ordered W$_{0.5}$Mo$_{0.5}$Co$_3$ [P4/mmm] / SevenNet-0 (machine-learned potential) / K$_0$: 279 GPa
MgAuSn [F$\bar{4}$3m], cell parameters taken from MgCuSn / PBE / K$_0$: 123 GPa
PbGe [F$\bar{4}$3m] / PBEsol / K$_0$: 42 GPa
CoIrNi$_2$Si$_4$ [Pm] / GFN1-xTB (tight binding) / K$_0$: 128 GPa
ordered Sn$_{0.25}$Si$_{0.75}$O$_2$ [Immm] / SevenNet-l3i5 (machine-learned potential) / K$_0$: 229 GPa
C15 ScAl$_2$ / CHGNet 0.3.0 (machine-learned potential) / K$_0$: 71 GPa
CuNbO$_3$ [R$\bar{3}$c] / SevenNet-0+D3(BJ) (machine-learned potential) / K$_0$: 210 GPa
Ni$_3$CuSn$_2$ [P$\bar{6}$m2] / MACE-MPA-0 (machine-learned potential) / K$_0$: 130 GPa
ordered GeS$_{0.5}$Se$_{0.5}$ [R$\bar{3}$m] / PBE / K$_0$: 61 GPa
CdZn3SSe3 [R3m] / SevenNet-l3i5 (machine-learned potential) / K$_0$: 56 GPa
Co$_2$ZrSi$_6$ [P$\bar{3}$m1] / PET-OMat-S (machine-learned potential) / K$_0$: 137 GPa
Ga$_3$NPAs [P3m1] / PET-OMat-S (machine-learned potential) / K$_0$: 80 GPa